Simulation summary

## amorphous InGaZnO4 of low density (5.53 g/cm³), Ga atom (bonded to 4 O; 3.27 Å from the defect) at an O vacancy holding one H (charge +1; as H on metal; the missing O was bonded to 1 In, 2 Ga and 1 Zn; nearest metals Ga at 1.7 Å, In at 2.5 Å, Ga at 2.6 Å, Zn at 2.7 Å and Ga at 3.4 Å)
r²SCAN results
remark: not checked against measurements; a learned potential made the glass; without the cell's charged background, about 0.2 eV higher per unit of positive charge; with the core hole its sign may differ
initial-state Ga 1s core-level binding energy shift relative to the Ga average in the defect-free film: -0.49 eV
defect-induced initial-state shift in the Ga 1s binding energy of the same atom: -0.28 eV